Calculated properties

Crystal & Case & Method & Remark & Thermodynamic energy threshold E_thr at 0 K [eV] \\
\hline
gas-phase dissociative electron attachment e⁻ + SiH3(iPr-amd) → SiH2(iPr-amd)⁻ (rearranged) + H & iPr-amd: N,N'-diisopropylacetamidinato & B2GP-PLYP-D3(BJ)//ωB97X-D3(BJ) & not checked against measurements & 2.39 \\
gas-phase dissociative ionization e⁻ + SiCpMe2 → SiMe2 + Cp⁺ + 2 e⁻ & - & ωB97M-V//ωB97X-D3(BJ) & not checked against measurements & 10.17 \\
process e⁻ + ZnCl(NiPr₂) → ZnCl⁻ + NiPr₂ (DEA, gas phase) & - & r2SCAN-D4//ωB97X-D3(BJ) & not checked against measurements & 0.79 \\
gas-phase electron-impact dissociative ionization HfHCl + e⁻ → H⁺ + HfCl + 2e⁻ & - & B2GP-PLYP-D3(BJ)//ωB97X-D3(BJ) & not checked against measurements; spin-contaminated & 16.35 \\
the gas-phase dissociative electron attachment e⁻ + SeBr(NH2) → Se(NH2)⁻ + Br & - & ωB97M-V//ωB97X-D3(BJ) & not checked against measurements & 0.68 \\
the gas-phase dissociative electron attachment e⁻ + MoSCl → MoCl⁻ + S & - & PBE0-D3(BJ)//ωB97X-D3(BJ) & not checked against measurements; a ground state's spin is unsure & 3.17 \\
the gas-phase dissociative ionization e⁻ + Me2CO → CH3CO + CH3⁺ + 2 e⁻ & parent molecule: acetone & ωB97M-V//ωB97X-D3(BJ) & - & 13.33 \\
gas-phase electron-impact dissociative ionization SnCl₂I + e⁻ → I⁺ + SnCl₂ + 2e⁻ & - & B2GP-PLYP-D3(BJ)//ωB97X-D3(BJ) & not checked against measurements & 11.04 \\